DFT results

Q: What does PBE0-D3(BJ)//ωB97X-D3(BJ) give for the gas-phase dissociative electron attachment e⁻ + Si(O)HMe → Si(O)Me + H⁻ (remark: not checked against measurements)?
A: The thermodynamic threshold energy at 0 K is 2.82 eV.

Q: What does B2GP-PLYP-D3(BJ)//ωB97X-D3(BJ) give for the gas-phase dissociative ionization e⁻ + nBuOH → CH2CH2OH⁺ (rearranged) + C2H5 + 2 e⁻ (parent molecule: 1-butanol) (remark: this method's mean absolute error is over its lab check's limit)?
A: The thermodynamic threshold energy at 0 K is 9.99 eV.

Task: estimate the r2SCAN-D4//ωB97X-D3(BJ) result for dissociative electron ionisation of an isolated PdH₂ molecule into PdH⁺, atomic hydrogen and 2 outgoing electrons (remark: not checked against measurements; a species has a lower, rearranged form).
Answer: thermodynamic threshold energy at 0 K 10.21 eV

Task: estimate the CCSD(T)//ωB97X-D3(BJ) result for the gas-phase dissociative ionization e⁻ + GaH3(py) → GaH3 + pyridine⁺ + 2 e⁻ (py: pyridine) (remark: not checked against measurements).
Answer: thermodynamic threshold energy at 0 K 10.18 eV